Formula & Space group & Functional & Result \\
\hline
FrFe(SO₄)₂ & P3̄, trigonal & r2SCAN+U shifted to the HSE06 gap & static refractive index n(0) 1.69; optical permittivity ε_opt 2.84; refractive index at 589 nm 1.73; Δn (long-wavelength limit) 0.002; 589 nm birefringence 0.004; Abbe number (ν_d) 21 \\
Mg₄RhGa & C2/c, monoclinic & r²SCAN & principal EFG component V_zz at the Rh site -13.6 ×10²¹ V/m²; electric field gradient asymmetry η at the rhodium nucleus 0.02; principal EFG component V_zz at the Ga site 5.59 ×10²¹ V/m²; electric field gradient asymmetry η at the gallium nucleus 0.02; absolute value of eQV_zz/h at the gallium nucleus 23.1 MHz; highest-frequency Ga NQR line 11.6 MHz \\
NaLi₂NpO₄ & Cm, monoclinic & r²SCAN & energy above the hull (EAH) 40 meV per atom; cohesive energy of the solid 5.11 eV atom⁻¹; calculated density 6.13 g/cc; E_form (SOC) -2.637 eV atom⁻¹ \\
Y₂Ni₃IrSi₄ & P4̄m2, tetragonal & r²SCAN & unscreened Drude plasma energy 4.53 eV; minimum Drude plasma frequency over polarization directions 3.79 eV; lowest plasmon energy 18.22 eV; −ε′/ε″ (633 nm) 0.04; solar-weighted absorptance of an optically thick sample 45 %; T_vis of a 10 nm film 30 % \\
Ba₂PbNpO₆ & C2/m, monoclinic & r2SCAN+U & number of 6d electrons per neptunium atom in filled states 1.8; centre of gravity of the occupied Np 6d states with respect to the top of the valence band -3.60 eV; number of 5f electrons per neptunium atom in filled states 3.6; centre of gravity of the occupied Np 5f states with respect to the top of the valence band -1.85 eV; number of 2p electrons per oxygen atom in filled states 4.8; centre of gravity of the occupied O 2p states with respect to the top of the valence band -2.51 eV \\
Zr₂N₂Se & P3̄m1, trigonal & HSE & computed smallest direct gap 2.48 eV; computed electronic band gap E_g with SOC included 1.11 eV \\
ordered Cs₀.₂₅Rb₀.₇₅I & Cmmm, orthorhombic & r2SCAN+rVV10 & number of 5p electrons per cesium atom in filled states 6.0; centre of gravity of the occupied Cs 5p states with respect to the top of the valence band -6.79 eV; number of 4p electrons per rubidium atom in filled states 6.0; centre of gravity of the occupied Rb 4p states with respect to the top of the valence band -9.41 eV; number of 5p electrons per iodine atom in filled states 5.8; centre of gravity of the occupied I 5p states with respect to the top of the valence band -0.42 eV \\
dysprosium diselenide & P4/nmm, tetragonal & r²SCAN & mean imaginary dielectric constant ε₂ due to interband transitions at wavelengths of 800 to 2500 nm 0.82 \\
La₂RuAgN & P4/mmm, tetragonal & r²SCAN & modulus of elasticity in shear 41.8 GPa; E-modulus 110 GPa; Poisson ratio (ν) 0.32; calculated density 7.72 g/cc; bulk modulus 96.8 GPa; A_U 1.7 \\
Sm₂B₄O₉ & P1̄, triclinic & r2SCAN shifted to the HSE06 gap & static refractive index n(0) 1.81; optical permittivity ε_opt 3.26; refractive index at 589 nm 1.82; Δn (long-wavelength limit) 0.035; 589 nm birefringence 0.036; Abbe number (ν_d) 71 \\
C₉H₁₀N₂O & P1̄, triclinic & r2SCAN+rVV10 & electron DOS effective mass 8.0 m_0; effective density of states for electrons at T = 300 K 5.7e+20 cm⁻³; ΔE to next CB 0.01 eV; m_h 6.9 m_0; density of states effective mass of holes 6.4 m_0; effective valence band density of states (300 K) 4.1e+20 cm⁻³ \\
lanthanum sulfochloride & P2₁/c, monoclinic & r2SCAN+rVV10 shifted to the HSE06 gap & direct absorption onset at α = 1 μm⁻¹ 4.02 eV; computed energy difference ΔE (absorption onset minus band gap) 0.09 eV; direct absorption onset at α = 10 μm⁻¹ 4.06 eV; coefficient of direct absorption for 589 nm light 0.00 per μm; photovoltaic efficiency limit of a 0.5 μm film from direct optical transitions 0.0 % \\